First-principles data

formula, space group, system, functional, result
monoclinic HfO2, P21/c, "Lu on Hf's site next to interstitial Cu, charge -2", r2SCAN, Bader effective charge of an individual O atom at a distance of 4.1 Å from the defect center -1.36 e; Bader effective charge of an individual O atom at a distance of 5.5 Å from the defect center -1.30 e; Bader effective charge of an individual Hf atom at a distance of 5.6 Å from the defect center 2.63 e; Bader effective charge of an individual Hf atom at a distance of 5.9 Å from the defect center 2.64 e
monoclinic ZrO2, P21/c, "Ga on Zr's site next to interstitial F, charge -2, on the O site with 3 Zr at 2.05 to 2.16 Å", r2SCAN, Bader effective charge of an individual O atom at a distance of 1.6 Å from the defect center -1.28 e; Bader effective charge of an individual Zr atom at a distance of 2.0 Å from the defect center 2.67 e; Bader effective charge of an individual O atom at a distance of 2.0 Å from the defect center -1.35 e; Bader effective charge of an individual Zr atom at a distance of 2.1 Å from the defect center 2.67 e; Bader effective charge of an individual O atom at a distance of 2.2 Å from the defect center -1.30 e; Bader effective charge of an individual O atom at a distance of 2.6 Å from the defect center -1.28 e